Computed values

rhombohedral NaFe2BiO6 in R3, neutral V_Bi, 40-atom host supercell | r2SCAN meta-GGA | total magnetic moment per cell: 29 μ_B | highest spin moment of any atom: 3.171 μ_B
monoclinic PdZn3 in C2/m, neutral V_Pd, 32-atom simulation cell, Pd-rich chemical potentials | WC (remark: doubtful: it includes the strain energy of another functional's geometry) | formation energy E_f: 2.47 eV
WC-type niobium nitride in P-6m2 | r2SCAN meta-GGA | density of states within about 0.4 eV of the Fermi energy: 0.123 states/eV per atom
monoclinic InAl4As3Sb2 in Cm, (010) surface, thickness t = 6.3 Å | BLYP+D3 | calculated band-gap energy: 0.48 eV
Rb2MgZn2Se4 in C2/m, (010) surface, 8.0 Å film | r2SCAN+rVV10 | specific surface energy: 0.60 J m⁻²
tetragonal Nb4GaGe in P4/mcc, (101) surface, thickness t = 8.0 Å | vdW-DF2 | work function φ: 4.25 eV
tetragonal Cd4MnS4Se in I-4, P_S, with 25% phosphorus | HSE06 hybrid DFT | calculated widest DOS gap near the Fermi level EF: 0.658 eV | calculated highest occupied to lowest unoccupied eigenvalue gap: 0.363 eV | total magnetic moment per cell: 4 μ_B | highest spin moment of any atom: 4.162 μ_B
Rh4Pd in Immm | r2SCAN meta-GGA | density of states within about 0.2 eV of the Fermi energy: 1.414 states/eV per atom
rhombohedral SnS2 (tin disulfide) in R-3m, B_Sn (site 1 of 2), sublattice concentration 1/12 | HSE06 hybrid DFT | calculated widest DOS gap near the Fermi level EF: 1.296 eV | calculated highest occupied to lowest unoccupied eigenvalue gap: 1.296 eV | total magnetic moment per cell: 1 μ_B | highest spin moment of any atom: 0.400 μ_B [observed: SnS2 (P-3m1): band gap = 2.28 eV (single crystal, p-type, halogen-free vapor transport, 5% excess sulfur)]
tetragonal ZnAl6SnN8 in P-42m, Ga_Al (site 3 of 3), sublattice concentration 1/12 | HSE06 hybrid DFT | calculated widest DOS gap near the Fermi level EF: 3.139 eV | calculated highest occupied to lowest unoccupied eigenvalue gap: 3.139 eV
tetragonal HfTa4C5 (tetratantalum hafnium pentacarbide) in I4/m | PET-OMAD-S (machine-learned potential) | formation enthalpy: -0.78 eV atom⁻¹
KCaAs in P4/nmm, (100) surface, 10.1 Å film | DFT (PBEsol) | ionization energy: 3.24 eV
rhombohedral Ti2TaNbC3 in R3m, neutral Nb_i, 28-atom host supercell | r2SCAN meta-GGA | largest displacement of a host atom: 2.013 angstrom
chalcopyrite magnesium silicon arsenide in I-42d, In_Si, sublattice concentration 1/16 | DFT-LDA (remark: doubtful: it includes the strain energy of another functional's geometry) | energy of substitution: 0.85 eV
rhombohedral Tl2InBiBr6 in R3, Te_Br (site 2 of 2), sublattice concentration 1/18 | DFT-LDA (remark: doubtful: it includes the strain energy of another functional's geometry) | energy of substitution: 1.90 eV
rhombohedral Zr2Ti2CrN5 in R3m, neutral Zr_Cr, 40-atom supercell, referenced to the pure elements | PET-OMat-S (machine-learned potential) | formation energy E_f: -2.13 eV